LAK on r2SCAN geometries gives an O atom (neighbours Ga at 1.83 Å (which has 4 O), Ga at 1.87 Å (4 O), Zn at 1.94 Å (3 O); 2.61 Å from the defect) at interstitial H (charge -1; as H on metal; nearest metals Zn at 1.6 Å, Zn at 1.7 Å, Zn at 2.8 Å, Ga at 3.0 Å and Zn at 3.1 Å) in amorphous Ga-Zn-O with Ga:Zn = 2:1 (remark: such values missed their lab check; a learned potential made the glass; usually not the lowest form at this charge) a ¹⁷O quadrupole coupling constant (C_Q) of 4.92 MHz and a ηQ of 0.23.

r²SCAN predicts that an O atom (neighbours Zn at 1.89 Å (which has 3 O), Zn at 2.07 Å (4 O), In at 2.29 Å (6 O), In at 2.32 Å (5 O); 2.3 Å from the defect) at an O vacancy (charge 0; the missing O was bonded to 5 Zn; nearest metals Zn at 1.7 Å, Zn at 1.8 Å, Zn at 2.0 Å, Zn at 2.1 Å and Zn at 2.5 Å) in amorphous In-Zn oxide (In:Zn = 1:2) (remark: such values missed their lab check; a learned potential made the glass; it may ionize in a larger cell) has a ¹⁷O quadrupole coupling constant (C_Q) of 2.33 MHz and a ηQ of 0.23.

rev-vdW-DF2//r2SCAN+rVV10 gives the reaction F(g) → F(surface) on bare HfN(100) following fluorine adsorption, 14.7 × 10¹⁴ cm⁻² F added (0.81 nm² supercell) (remark: not checked against measurements; a rebuilt layer, which a real surface needn't reach; r2SCAN+rVV10's magnetism here may be an artefact) a mean ΔE_rxn from zero up to this coverage of -5.82 eV.

PBEsol on rescaled r2SCAN geometries predicts that an extra Cl atom in amorphous Ta75Si25 (in one cell, at the highest saddle of the easiest endless path, with nearby atoms Ta 2.31, Si 2.52, Ta 2.54, Ta 2.68, Ta 2.71 Å away, without zero-point energy) (remark: not checked against measurements; for H in metallic glasses such barriers are mostly above the measured ones; a learned potential made the glass) has a permeation activation energy EP per atom with respect to Cl2 gas of 3.00 eV.

rev-vdW-DF2//r2SCAN+rVV10 gives the reaction O-H* + TiCl4 → O-TiCl3* + HCl (first ligand exchange) on GaN(0001) with θ(OH) = 0.75 and θ(H2O) = 0.25 per top-layer Ga atom (1.05 nm² supercell) (remark: not checked against measurements; other bonds change too; the polar slab has an unscreened field) a precursor-state adsorption energy before reaction (negative = bound) of -1.27 eV, a reaction energy after desorption of the gaseous product, relative to the separated reactants of -0.75 eV, an energy of reaction from isolated reactants to adsorbed products, before any product desorbs of -1.32 eV and an energy of desorption of the gaseous product of 0.57 eV.

RPBE//rev-vdW-DF2 predicts that the reaction Ru(CO)4* → Ru(CO)3* + CO* on Ru/Si-terminated CsCl-type RuSi(110) precovered with 4.1 I per nm² (0.97 nm² cell) (remark: the saddle has no imaginary mode on a rigid slab; the saddle is mainly another motion than the bond's breaking) has an intrinsic activation energy of the surface step, from the adsorbed reactant of 0.24 eV and a saddle-point energy with respect to the gaseous reactant of 0.16 eV.

transition-state theory with Eckart tunneling on ωB97M-V//ωB97X-D3(BJ) predicts that the gas-phase abstraction Al(CH3CH(CH3)O)(CH3)2 + O -> Al(CH3C(CH3)O)(CH3)2 + OH (remark: in ωB97M-V at 300 °C it's limited by collisions, so only an upper bound; overstated, as the saddle lies below the reactants; the pair may be trapped as a complex) has a log₁₀ of the second-order rate constant (cm³ molecule⁻¹ s⁻¹) in the infinite-pressure limit at 100 °C of -9.2, a log₁₀ of the second-order rate constant (cm³ molecule⁻¹ s⁻¹) in the infinite-pressure limit at 200 °C of -9.2, a log₁₀ of the second-order rate constant (cm³ molecule⁻¹ s⁻¹) in the infinite-pressure limit at 300 °C of -9.1 and a log₁₀ of the second-order rate constant (cm³ molecule⁻¹ s⁻¹) in the infinite-pressure limit at 400 °C of -9.1.

transition-state theory on ωB97M-V//r2SCAN+rVV10 predicts that the reaction Si2H6(g) + H* → Si2H5* + H2(g) (exchange with a surface group; the molecule's Si atom gives one of its own H atoms to the leaving group, and takes the surface's) at a surface Ge atom on H-terminated Ge(110) (1.36 nm² supercell) (remark: not checked against measurements) has a log10 r (r in s⁻¹ per free site), from the gas phase at 1 Torr and 300 °C of -13.1, a log10 r (r in s⁻¹ per free site), from the gas phase at 1 Torr and 400 °C of -10.5, a log10 r (r in s⁻¹ per free site), from the gas phase at 1 Torr and 500 °C of -8.6, a log10 of the surface reaction rate constant in s⁻¹, starting from the adsorbed state, at 300 °C of -5.4, a log10 of the surface reaction rate constant in s⁻¹, starting from the adsorbed state, at 400 °C of -2.6 and a log10 of the surface reaction rate constant in s⁻¹, starting from the adsorbed state, at 500 °C of -0.5.

HISS gives Pb_Cd in cubic CdTe (total magnetization (μB): 0 for q = +2, 1 for q = +1) (remark: from an extrapolated curve; such barriers missed their lab check, and real ones can be far lower) a classical barrier for electron capture at charge state +2 (configuration-coordinate diagram) of 1.11 eV.

CCSD(T) with measured sublimation enthalpies predicts that the reaction Pt(CH2CHCH2)2(g) → Pt(s) + 7/4 CH2CCH2(g) + 3/4 CH4(g) has a ΔrH(298 K) of 0.53 eV.

RPBE ΔSCF on r2SCAN+rVV10 geometries predicts that a surface Ti atom (bonded to 8 Si, and to Cl of the adsorbate; 0.1 Å above the adsorbate-free surface's top heavy atom; one of 2 alike) beside intact adsorbed MoCl5 on pristine (001) facet of C54-type TiSi2 (areal coverage of 0.64 per square nanometer) (remark: its lab check passed, but had no case like this; the thin slab distorts; the surface is metastable, as it has a lower form; at best metastable, as a reacted form is lower) has a Ti 2p3/2 core-level shift with respect to the substrate line of 0.57 eV.

r2SCAN+rVV10 gives monoclinic (P21/c) Hf0.5Zr0.5O2 with La on 6.25% of the cation sites and Ta on 6.25% of the cation sites (clamped to the polar phase's (001) plane at +2% biaxial strain, in its own lowest orientation, one quasi-random Hf14Zr14La2Ta2O64 cell) an ECN of La of 6.6, an average bond distance of La to its bonded neighbors of 2.354 angstrom, an ECN of Hf of 6.5, an average bond distance of Hf to its bonded neighbors of 2.125 angstrom, an ECN of Zr of 6.6 and an average bond distance of Zr to its bonded neighbors of 2.141 angstrom.

RPBE//r2SCAN+rVV10 predicts that the reaction La(dmae)2* + Cl* + Hdmae(g) → La(dmae)3* + HCl(g) (dmae = 2-dimethylaminoethoxide) at a top La atom (originally bonded to 8 Cl) on (10-10) LaCl3 (1.96 nm² supercell) (remark: not checked against measurements) has a ΔE_rxn for the ligand-uptake step of 1.50 eV.

r2SCAN on HSE06 geometries gives the Y_Ge–H_i pair in alpha-quartz GeO2 (charge +1, spin 1/2, about C1 symmetry, nucleus: Y with 7 O at 2.01 to 3.03 Å, part of the defect, 3.03 Å from the atom with the most spin) (remark: a lower, rearranged state exists) a Voronoi atomic spin population ρ of -0.002 electrons.

r2SCAN on HSE06 geometries gives Sn on Ga's site next to interstitial H in zinc-blende GaAs (space group F-43m) (charge +1, spin 1/2, about C3v symmetry, nucleus: H with 1 As at 1.56 Å, part of the defect, 4.51 Å from the atom with the most spin) (remark: this charge is never the stable one) an isotropic hyperfine constant a of the ¹H nucleus of 307 MHz, a ¹H dipolar hyperfine coupling T (A∥ = a_iso + 2T) of -0.47 MHz and a Voronoi atomic spin population ρ of 0.138 electrons.

rev-vdW-DF2//r2SCAN+rVV10 gives the etch step (*Ge)SiCl3 + Cl(g) → *Ge• + SiCl4(g) (Cl• breaking the last Si-Ge back bond, from the Si side; once the site has reacted with 2 Cl2) on Si0.5Ge0.5(100)-(2×1), with one Cl on each dimer atom (at a site where one Si atom starts bonded to Cl at 2.07, Cl at 2.07, Cl at 2.09, Cl at 2.68, Ge at 2.55 Å, 1.22 nm² cell) (remark: not checked against measurements; includes the strain of a crowded layer; one random arrangement of the alloy; without the halogen atom's spin-orbit coupling) an adsorption energy of the unreacted molecule (negative = exothermic) of -0.52 eV.

HSE06 gives near-interfacial V_O defect with one S atom added, a-La2O3 on a-SiO2 (z = 0.5 Å into amorphous La2O3, with z = 0 at interface 1) (remark: one site in one model; not checked against measurements) a defect passivation reaction energy, orthorhombic S8 chemical-potential reference, exothermic negative, EF at midgap of amorphous La2O3 of -2.23 eV and a reaction energy of defect + H2S → passivated defect + H2 (negative if exothermic), Fermi level at mid-gap of amorphous La2O3 of -1.81 eV.

r2SCAN on r2SCAN+rVV10 geometries gives a Co atom (in C11H10Co2O5; bonded to 4 C and Co, and to Mo of the surface) of the adsorbed product of the step CCTBA → CO* + C11H10Co2O5* (CCTBA dissociates at its Co-C bond) on clean Mo(110) (areal coverage of 0.89 per square nanometer) (remark: the product may have lower forms) a ground-state partial charge on Co from Bader analysis of 0.43 e, a Bader charge on Co in the core-hole state, including the charge of the hole of 0.31 e and a change in adsorbate Bader electron population from the ground state to the core-hole state (overestimates electron transfer) of 0.97.

r²SCAN gives a Zn atom (bonded to 3 O; to 4 O without the defect; 1.61 Å from the defect) at an O vacancy (charge 0; the missing O was bonded to 1 Ga and 3 Zn; nearest metals Zn at 1.6 Å, Ga at 1.6 Å, Zn at 1.8 Å, Ga at 3.0 Å and Zn at 3.0 Å) in amorphous Ga-Zn-O with Ga:Zn = 1:1 (remark: such values missed their lab check; a learned potential made the glass) a ⁶⁷Zn NMR quadrupolar coupling parameter C_Q of -14.4 MHz and a ηQ of 0.27.

HSE06 gives Cl on Se's site next to Cl on Se's site in 2H-WSe2 (space group P63/mmc) (2H polytype, at the measured lattice, charge 0, D3h symmetry) (remark: the structure may be metastable in r2SCAN) a d_avg(Cl–W) for the second of two defect Cl atoms (3 W neighbors) of 2.500 angstrom and an average distance between one of the two defect Cl atoms and 3 neighboring W atoms of 2.500 angstrom.

r²SCAN predicts that an In atom (bonded to 5 O; to 6 O without the defect; 3.44 Å from the defect) at an O vacancy with one H 3.4 Å away (charge -1; as H on metal; the missing O was bonded to 3 In and 1 Ga; the metals nearest to the vacant site are In at 1.5 Å, In at 2.0 Å, Ga at 2.2 Å, In at 3.3 Å and Ga at 3.6 Å) in amorphous In-Ga-O with In:Ga = 1:1 (remark: such values missed their lab check, which had only other elements; a learned potential made the glass; metals trap two of the electrons, and in HSE06 such forms are almost never as stable as charge +1) has an indium-115 quadrupolar coupling C_Q of 311 MHz and a ηQ of 0.68.

r²SCAN gives the C_O–Zn_Al pair in corundum (Al2O3) (charge state +2, C1 symmetry) an average distance between the defect C atom and 2 neighboring O atoms of 1.434 angstrom and a net spin magnetic moment of 1 μB.

transition-state theory on HSE06-D3(BJ)//r2SCAN+rVV10 predicts that the etch step (*N)2(*NH)Si(NH2) + HF(g) + H2O(g) → (*N)(*NH)SiF(NH2) + *NH + H2O(g) (HF breaking the Si-N back bond (to *N), with H2O as the proton's relay) on Si3N4 (amorphous, surface NH2: 4.3 nm⁻², surface NH: 4.3 nm⁻²) (at the Si atom initially coordinated to four N atoms at 1.71, 1.71, 1.81 and 1.85 Å, breaking the 1.81 Å bond, 1.16 nm² supercell) (remark: r2SCAN+rVV10 missed its lab check on barriers; a lower path may exist; its edge-sharing tetrahedra may be unusually reactive; one patch of a glass that a learned potential made; one site of one small amorphous model; the surface is metastable, as it has a lower form) has a log10 k (k in s⁻¹, reaction from the adsorbed state, 25 °C) of -11.8, a log10 k (k in s⁻¹, reaction from the adsorbed state, 250 °C) of -1.3 and a log10 k (k in s⁻¹, reaction from the adsorbed state, 600 °C) of 4.3.

r2SCAN with semicore states gives an O atom (bonded to 3 In at 2.11 to 2.20 Å) in amorphous In-Zn oxide (In:Zn = 2:1) (defect-free, quenched sample 4) (remark: such values missed their lab check; a learned potential made the glass) a ¹⁷O quadrupole coupling constant (C_Q) of -1.70 MHz.

rev-vdW-DF2 predicts that H-adatom-decorated Ru_W in isolated 1L 2H-WS2 (remark: such values missed their lab check) has a (+1/0) charge transition level above the VBM of 0.79 eV, a (+1/0) charge transition level below the CBM of 1.08 eV, a defect level ε(+1/0) with respect to the vacuum level of -5.14 eV, a (0/-1) charge transition level above the VBM of 1.60 eV, a (0/-1) charge transition level below the CBM of 0.26 eV and a defect level ε(0/-1) with respect to the vacuum level of -4.33 eV.

RPBE gives volume diffusion of germanium in iridium (remark: the same calculation in r2SCAN missed its lab check) an excess energy of Ge on a substitutional site over the most favorable Ge configuration there of 0.00 eV and a substitutional germanium–iridium vacancy pair energy relative to the most stable germanium state there of 1.24 eV.

r2SCAN ΔSCF predicts that an O atom (of a hydroxyl; neighbours In at 2.18 Å (which has 4 O), In at 2.23 Å (6 O), In at 2.32 Å (7 O); H at 0.980 Å; 0.98 Å from the defect) at interstitial H (charge -1; as a hydroxyl; nearest metals In at 2.6 Å, In at 2.8 Å, In at 2.8 Å, In at 2.8 Å and Ga at 2.8 Å) in amorphous In-Ga oxide (In:Ga = 2:1) (remark: a learned potential made the glass; metals trap two of the electrons, and in HSE06 such forms are almost never as stable as charge +1; includes a lasting rearrangement of the glass; without the cell's charged background, about 0.2 eV higher per unit of positive charge) has a ΔEB(O 1s) with respect to the pristine-film O average of 0.62 eV.

PBEsol ΔSCF on r2SCAN+rVV10 geometries predicts that a C atom (in CO; bonded to O, and to Ti of the surface) of the adsorbed product of the step CoCp(CO)2 → Co(C5H5)(CO)* + CO* on bare TiN(100) (coverage 0.86 per nm²) (remark: not checked against measurements; the product may have lower forms) has a vacuum-referenced C 1s binding-energy shift ΔEb (adsorbate-free work function φ added) from C attached to O and Co in gaseous (η⁵-C₅H₅)Co(CO)₂ of -3.99 eV.

HSE06//r2SCAN+rVV10 predicts that bare InP(110) following iodine adsorption, 4.1 × 10¹⁴ cm⁻² I added (1.47 nm² supercell) (remark: a rebuilt layer, which a real surface needn't reach; r2SCAN+rVV10 missed its lab check on level shifts) has a valence band edge of the top half of the slab, referenced to the vacuum level of -5.99 eV and a LUMO level of the upper half of the slab relative to vacuum of -4.66 eV.

r2SCAN on HSE06 geometries predicts that the Zr_Hf–Cu_i pair in baddeleyite-type HfO2 (charge 0, spin 1/2, about C1 symmetry, nucleus: Zr with 7 O at 2.10 to 2.32 Å and 1 Cu at 2.55 Å, part of the defect and with the most spin) (remark: hardly checked against measurements for such a metal; this charge is never the stable one; the orbital term is left out, and may be large; the isotropic part lacks core polarization; in a test radical the isotropic part was over 25% off the all-electron value) has a ⁹¹Zr anisotropic hyperfine coupling constant b (A∥ = a + 2b) of -12.2 MHz.

HSE06 on r2SCAN geometries predicts that an O atom (bonded to 3 In and 1 Zn; 2.89 Å from the defect) at an O vacancy with one H 2.7 Å away (charge -1; as H on metal; the missing O was bonded to 1 Ga and 2 Zn; the metals nearest to the vacant site are Ga at 1.4 Å, Zn at 1.8 Å, Ga at 2.9 Å, Zn at 3.4 Å and Ga at 3.7 Å) in low-density a-InGaZnO4 (ρ = 5.53 g/cm³) (remark: such values missed their lab check; a learned potential made the glass; metals trap two of the electrons, and in HSE06 such forms are almost never as stable as charge +1) has a ¹⁷O quadrupole coupling constant (C_Q) of -2.50 MHz.

PBEsol on r2SCAN geometries gives the P recoil in Ga1 P1 (space group F-43m, cubic) (one simulation of a primary knock-on atom with 4 bonds to gallium, 0 K cell of 144 atoms, launched with 13.1 eV roughly 3° off [100] and 52° from head-on toward a bonded neighbor, launch line passing 1.8 Å from the gallium atom 4.2 Å ahead) (remark: not checked against measurements) a total formation energy of the relaxed residual defects of 6.71 eV.